DFT results

[r2SCAN+U+rVV10] VSn2RbBr8 [P-1, #2]: number of electrons in occupied 4p states per Rb atom = 6.0, occupied Rb 4p band center relative to the valence band maximum = -9.96 eV, number of electrons in occupied 5s states per Sn atom = 1.9, occupied Sn 5s band center relative to the valence band maximum = -4.84 eV, number of electrons in occupied 5p states per Sn atom = 1.5, number of electrons in occupied 3d states per V atom = 3.5
[r²SCAN] Sn5In6 [C2/m, #12]: number of electrons in occupied 5p states per Sn atom = 2.4, occupied Sn 5p band centre relative to EF = -2.93 eV
[r²SCAN] Ni4ZrHf2P4 [Pm, #6]: number of electrons in occupied 3p states per P atom = 3.8, occupied P 3p band centre relative to EF = -4.77 eV
[r²SCAN] RuCoMnNb [F-43m, #216]: number of electrons in occupied 4d states per Ru atom = 7.4, occupied Ru 4d band centre relative to EF = -2.86 eV